DFT results

PrAlGe (I4_1md, tetragonal) was studied in Meep, on r²SCAN, where its contrast for dense lines and spaces on the mask equals 92.3 % and its best focus (BF) difference between two pitches on the photomask equals 12.2 nm.
Within r2SCAN, Zn2SnGeN4 (I-4) is found to have an E_f of -0.20 eV per atom.
Hf3N4 (Pnma, orthorhombic) was studied in r²SCAN+rVV10, where its density equals 11.70 g/cc and its cohesive energy per atom equals 7.55 eV per atom. Measurements on Hf3N4 (cubic (c-Hf3N4), I-43d) find a density of 13.06 g/cm³.
Within r2SCAN, Cs2MnF5 (P4/mmm) is found to have a net magnetic moment μ of 0.00 μB/atom.
Within a fit to the RPA's screening (on r²SCAN's bands), Mg2HgZn2Se5 (I-4m2) is found to have a range-separation parameter of 1.17 Å⁻¹.
KZnP (P6_3/mmc, hexagonal) was studied in DD-r²SCANH with spin-orbit coupling, where its offset of the lowest direct gap above the band gap computed with DD-r²SCANH equals 0.00 eV.
Within r2SCAN, a (3-2-12)-oriented Sc2Zr5O13 surface (R3, rhombohedral) is found to have a γ_surf of 1.06 J/m².
Within HSE06, SmBiO4 (I4_1/a, tetragonal) is found to have a density of 8.49 g/cc and an energy above the convex hull of competing phases of 14 meV/atom.
Within r2SCAN, a (11-21)-oriented Li2BaPb3 surface (P6/mmm, hexagonal) is found to have a work function φ of 3.50 eV.
Li2GeSe3 (Cmc21) was studied in perturbation theory (r²SCAN), where its high-frequency dielectric constant used as input to AMSET equals 5.2.
La3GaO6 (Cmc2_1, orthorhombic) was studied in HSE06, where its computed electronic band gap equals 5.51 eV.
a (30-32)-oriented ZrCoGa surface (P-62m, hexagonal) was studied in r2SCAN, where its γ_surf equals 1.99 J/m².